Calculated properties

r2SCAN+rVV10 run on a-Al2O3 (7.2 F/nm²), Cl atom (in BCl2; bonded to B; Cl-B 1.84 Å) of reacted BCl3 (split into BCl2 (on O) and Cl (on Al)), adsorption density 0.90 nm⁻² (remark: one small patch, and a learned potential made the glass; the surface is metastable, as it has a lower form; other products may be lower) finished: height above the adsorbate-free surface's top heavy atom = -0.6 Å
r2SCAN+rVV10 run on α-cristobalite SiO2(101) with 4.9 single silanols per nm², Cl atom (in Cl3HTa; bonded to Ta; Cl-Ta 2.35 Å; one of 2 alike) of the adsorbed product of the step O-TaCl4* + SiH4 → O-TaHCl3* + SiH3Cl (earlier: TaCl5 binds at O-H and loses Cl as HCl), coverage 0.61 per nm² (remark: the product may have lower forms) finished: height above the adsorbate-free surface's top heavy atom = 2.6 Å
r2SCAN+rVV10 run on hydroxylated (-111) surface of monoclinic HfO2 with 2.3 terminal and 2.3 bridging OH groups per nm², Cl atom (in Cl3Hf; bonded to Hf, and to Hf of the surface; Cl-Hf 2.58 Å, Cl-surface Hf 2.73 Å) of the adsorbed product of the step O-H* + HfCl4 → O-HfCl3* + HCl, adsorption density 0.76 nm⁻² (remark: the product may have lower forms) finished: height above the adsorbate-free surface's top heavy atom = 0.9 Å